DFT (r2SCAN) run on CrWMn2O8 (C2/m), 2 + 2 superlattice finished: largest local magnetic moment (spin contribution) = 4.291 μ_B
DFT (r2SCAN) run on B2 GaCo finished: N(E) within ~0.4 eV of EF = 0.576 states/eV per atom
hybrid DFT (HSE06) run on Nb2ScHf (Cmm2) finished: V/N = 21 A^3/atom
revTPSS run on TaNbRu2Co2Pt2 (Pmmm), 1 + 1 superlattice finished: N(E) within ~0.4 eV of EF = 0.732 states/eV per atom